BVO4 (I-4, No. 82), +1.6% axial strain in the [110] direction / HSEsol / computed electronic band gap 4.27 eV
InSb3Te6, sheet / r2SCAN meta-GGA (remark: doubtful) / E_vac − E_CBM 4.84 eV
Ga2Al2SbAs3 (P-4m2) / DFT (PBE) / formation enthalpy -0.32 eV/atom
Pb2ZrTiO6 (P4/mmm, No. 123) / PBE+U (remark: doubtful) / m_e* 0.84 m₀